Computed values

gaseous IrMe3, name: trimethyliridium | binary-encounter-Bethe (BEB) theory on Hartree-Fock orbitals with an ωB97M-V threshold (remark: not checked against measurements; Hartree-Fock's electronic state may differ from DFT's) | total ionisation cross section σ_ion for 50 eV electrons 15.4 Å² | total ionisation cross section σ_ion for 70 eV electrons 16.1 Å² | total ionisation cross section σ_ion for 100 eV electrons 15.6 Å² | total ionisation cross section σ_ion for 200 eV electrons 12.3 Å² | total ionisation cross section σ_ion for 500 eV electrons 7.21 Å² | total ionisation cross section σ_ion for 1000 eV electrons 4.37 Å²
gaseous Hf(NMe2)3(OMe), name: tris(dimethylamido)(methoxo)hafnium | binary-encounter-Bethe (BEB) theory on Hartree-Fock orbitals with an ωB97M-V threshold (remark: not checked against measurements; Hartree-Fock's electronic state may differ from DFT's) | total ionisation cross section σ_ion for 50 eV electrons 29.4 Å² | total ionisation cross section σ_ion for 70 eV electrons 31.5 Å² | total ionisation cross section σ_ion for 100 eV electrons 31.0 Å² | total ionisation cross section σ_ion for 200 eV electrons 24.9 Å² | total ionisation cross section σ_ion for 500 eV electrons 14.8 Å² | total ionisation cross section σ_ion for 1000 eV electrons 8.98 Å²
gaseous InMe(hfac), name: (hexafluoroacetylacetonato)(methyl)indium | binary-encounter-Bethe (BEB) theory on Hartree-Fock orbitals with an ωB97M-V threshold (remark: not checked against measurements) | total ionisation cross section σ_ion for 50 eV electrons 17.5 Å² | total ionisation cross section σ_ion for 70 eV electrons 20.3 Å² | total ionisation cross section σ_ion for 100 eV electrons 21.3 Å² | total ionisation cross section σ_ion for 200 eV electrons 19.0 Å² | total ionisation cross section σ_ion for 500 eV electrons 12.3 Å² | total ionisation cross section σ_ion for 1000 eV electrons 7.81 Å²
gaseous Mo(CO)5(CNMe), name: pentacarbonyl(methyl isocyanide)molybdenum | binary-encounter-Bethe (BEB) theory on Hartree-Fock orbitals with an ωB97M-V threshold (remark: not checked against measurements; its ionization threshold is unsure; Hartree-Fock's electronic state may differ from DFT's) | total ionisation cross section σ_ion for 50 eV electrons 21.8 Å² | total ionisation cross section σ_ion for 70 eV electrons 24.0 Å² | total ionisation cross section σ_ion for 100 eV electrons 24.2 Å² | total ionisation cross section σ_ion for 200 eV electrons 20.3 Å² | total ionisation cross section σ_ion for 500 eV electrons 12.5 Å² | total ionisation cross section σ_ion for 1000 eV electrons 7.69 Å²
gaseous B(NMe3), name: (trimethylamine)boron | binary-encounter-Bethe (BEB) theory on Hartree-Fock orbitals with an ωB97M-V threshold (remark: not checked against measurements) | total ionisation cross section σ_ion for 50 eV electrons 12.9 Å² | total ionisation cross section σ_ion for 70 eV electrons 13.4 Å² | total ionisation cross section σ_ion for 100 eV electrons 12.8 Å² | total ionisation cross section σ_ion for 200 eV electrons 9.94 Å² | total ionisation cross section σ_ion for 500 eV electrons 5.75 Å² | total ionisation cross section σ_ion for 1000 eV electrons 3.47 Å²
gaseous ReI4, name: rhenium tetraiodide | binary-encounter-Bethe (BEB) theory on Hartree-Fock orbitals with an ωB97M-V threshold (remark: not checked against measurements; its ionization threshold is unsure; Hartree-Fock's electronic state may differ from DFT's) | total ionisation cross section σ_ion for 50 eV electrons 24.2 Å² | total ionisation cross section σ_ion for 70 eV electrons 24.0 Å² | total ionisation cross section σ_ion for 100 eV electrons 22.1 Å² | total ionisation cross section σ_ion for 200 eV electrons 16.3 Å² | total ionisation cross section σ_ion for 500 eV electrons 9.06 Å² | total ionisation cross section σ_ion for 1000 eV electrons 5.37 Å²
gaseous SnEt2Cl, name: chlorodiethyltin | binary-encounter-Bethe (BEB) theory on Hartree-Fock orbitals with an ωB97M-V threshold (remark: not checked against measurements) | total ionisation cross section σ_ion for 50 eV electrons 17.6 Å² | total ionisation cross section σ_ion for 70 eV electrons 18.3 Å² | total ionisation cross section σ_ion for 100 eV electrons 17.5 Å² | total ionisation cross section σ_ion for 200 eV electrons 13.4 Å² | total ionisation cross section σ_ion for 500 eV electrons 7.68 Å² | total ionisation cross section σ_ion for 1000 eV electrons 4.60 Å²
gaseous VMe, name: methylvanadium | binary-encounter-Bethe (BEB) theory on Hartree-Fock orbitals with an ωB97M-V threshold (remark: not checked against measurements; Hartree-Fock's electronic state may differ from DFT's) | total ionisation cross section σ_ion for 50 eV electrons 7.50 Å² | total ionisation cross section σ_ion for 70 eV electrons 7.60 Å² | total ionisation cross section σ_ion for 100 eV electrons 7.24 Å² | total ionisation cross section σ_ion for 200 eV electrons 5.69 Å² | total ionisation cross section σ_ion for 500 eV electrons 3.37 Å² | total ionisation cross section σ_ion for 1000 eV electrons 2.06 Å²
gaseous ZrEt, name: ethylzirconium | binary-encounter-Bethe (BEB) theory on Hartree-Fock orbitals with an ωB97M-V threshold (remark: not checked against measurements; Hartree-Fock's electronic state may differ from DFT's; a ground state's spin is unsure) | total ionisation cross section σ_ion for 50 eV electrons 12.1 Å² | total ionisation cross section σ_ion for 70 eV electrons 12.1 Å² | total ionisation cross section σ_ion for 100 eV electrons 11.3 Å² | total ionisation cross section σ_ion for 200 eV electrons 8.51 Å² | total ionisation cross section σ_ion for 500 eV electrons 4.83 Å² | total ionisation cross section σ_ion for 1000 eV electrons 2.90 Å²
gaseous Mg(NH2), name: amidomagnesium | binary-encounter-Bethe (BEB) theory on Hartree-Fock orbitals with an ωB97M-V threshold (remark: not checked against measurements) | total ionisation cross section σ_ion for 50 eV electrons 6.30 Å² | total ionisation cross section σ_ion for 70 eV electrons 6.18 Å² | total ionisation cross section σ_ion for 100 eV electrons 5.68 Å² | total ionisation cross section σ_ion for 200 eV electrons 4.21 Å² | total ionisation cross section σ_ion for 500 eV electrons 2.35 Å² | total ionisation cross section σ_ion for 1000 eV electrons 1.40 Å²
gaseous InMe(SiMe3), name: methyl(trimethylsilyl)indium | binary-encounter-Bethe (BEB) theory on Hartree-Fock orbitals with an ωB97M-V threshold (remark: not checked against measurements) | total ionisation cross section σ_ion for 50 eV electrons 19.2 Å² | total ionisation cross section σ_ion for 70 eV electrons 19.9 Å² | total ionisation cross section σ_ion for 100 eV electrons 19.0 Å² | total ionisation cross section σ_ion for 200 eV electrons 14.9 Å² | total ionisation cross section σ_ion for 500 eV electrons 8.68 Å² | total ionisation cross section σ_ion for 1000 eV electrons 5.27 Å²
gaseous Nb(OMe)3, name: trimethoxoniobium | binary-encounter-Bethe (BEB) theory on Hartree-Fock orbitals with an ωB97M-V threshold (remark: not checked against measurements; Hartree-Fock's electronic state may differ from DFT's) | total ionisation cross section σ_ion for 50 eV electrons 17.0 Å² | total ionisation cross section σ_ion for 70 eV electrons 18.3 Å² | total ionisation cross section σ_ion for 100 eV electrons 18.1 Å² | total ionisation cross section σ_ion for 200 eV electrons 14.8 Å² | total ionisation cross section σ_ion for 500 eV electrons 8.88 Å² | total ionisation cross section σ_ion for 1000 eV electrons 5.43 Å²
gaseous Zn(NHtBu)2, name: bis(tert-butylamido)zinc | binary-encounter-Bethe (BEB) theory on Hartree-Fock orbitals with an ωB97M-V threshold (remark: not checked against measurements) | total ionisation cross section σ_ion for 50 eV electrons 26.2 Å² | total ionisation cross section σ_ion for 70 eV electrons 28.1 Å² | total ionisation cross section σ_ion for 100 eV electrons 27.7 Å² | total ionisation cross section σ_ion for 200 eV electrons 22.5 Å² | total ionisation cross section σ_ion for 500 eV electrons 13.6 Å² | total ionisation cross section σ_ion for 1000 eV electrons 8.37 Å²
gaseous Ga(AsH3), name: (arsine)gallium | binary-encounter-Bethe (BEB) theory on Hartree-Fock orbitals with an ωB97M-V threshold (remark: not checked against measurements) | total ionisation cross section σ_ion for 50 eV electrons 9.90 Å² | total ionisation cross section σ_ion for 70 eV electrons 9.62 Å² | total ionisation cross section σ_ion for 100 eV electrons 8.76 Å² | total ionisation cross section σ_ion for 200 eV electrons 6.48 Å² | total ionisation cross section σ_ion for 500 eV electrons 3.75 Å² | total ionisation cross section σ_ion for 1000 eV electrons 2.30 Å²
gaseous ZnMe(Me-amd), name: (N,N'-dimethylacetamidinato)(methyl)zinc | binary-encounter-Bethe (BEB) theory on Hartree-Fock orbitals with an ωB97M-V threshold (remark: not checked against measurements) | total ionisation cross section σ_ion for 50 eV electrons 18.4 Å² | total ionisation cross section σ_ion for 70 eV electrons 19.7 Å² | total ionisation cross section σ_ion for 100 eV electrons 19.5 Å² | total ionisation cross section σ_ion for 200 eV electrons 16.0 Å² | total ionisation cross section σ_ion for 500 eV electrons 9.74 Å² | total ionisation cross section σ_ion for 1000 eV electrons 6.04 Å²
gaseous SnH2Me, name: dihydrido(methyl)tin | binary-encounter-Bethe (BEB) theory on Hartree-Fock orbitals with an ωB97M-V threshold (remark: not checked against measurements) | total ionisation cross section σ_ion for 50 eV electrons 8.13 Å² | total ionisation cross section σ_ion for 70 eV electrons 8.11 Å² | total ionisation cross section σ_ion for 100 eV electrons 7.50 Å² | total ionisation cross section σ_ion for 200 eV electrons 5.54 Å² | total ionisation cross section σ_ion for 500 eV electrons 3.07 Å² | total ionisation cross section σ_ion for 1000 eV electrons 1.82 Å²